Computed values

crystal, symmetry, case, method, result
TiSnSe₄ (titanium tin selenide), "C2/m, no. 12", -, rVV10, mean spacing of the layers 5.939 Å
Y₆In₂C (yttrium indium carbide), "Fm3̄m, no. 225", "silicon-on-carbon substitution, sublattice concentration 1/4", HSE, substitution energy 1.6 eV
Ti-Co-Ir compound Ti₂CoIr₃, "R3̄m, no. 166", -, GGA-PBEsol, formation energy -0.4 eV/atom
Nb-Pd-Ga compound NbPdGa, "I4mm, no. 107", "(110) face, 10.2 Å thick", HSE, work function 4.2 eV